First-principles data

Crystal	Symmetry	Case	Method	Remark	Result	experiment
tetragonal MnAl	P4/mmm, tetragonal	-	LDA	not the ground state	density of states within about 0.4 eV of the Fermi level 1.539 states/eV per atom; largest spin moment on one atom 1.541 μB	MnAl (τ, P4/mmm): ordered moment = 1.94 μB (for Mn)
monoclinic ordered NbWSe3.5Te0.5	Cm, monoclinic	biaxial ε∥ = -1.5%, (100) plane	GFN1-xTB (tight binding)	-	density of states within about 0.4 eV of the Fermi level 0.565 states/eV per atom; energy relative to the unstrained cell 3.020 meV/atom; mean in-plane stress, positive in tension -1.689 GPa	-
hexagonal ZnCo	P6/mmm, hexagonal	spin-restricted	WC	doubtful	density of states within about 0.4 eV of the Fermi level 1.427 states/eV per atom	-
hexagonal ordered NbS0.5Se1.5	P-6m2, hexagonal	-	GFN1-xTB (tight binding)	-	density of states within about 0.4 eV of the Fermi level 1.062 states/eV per atom	-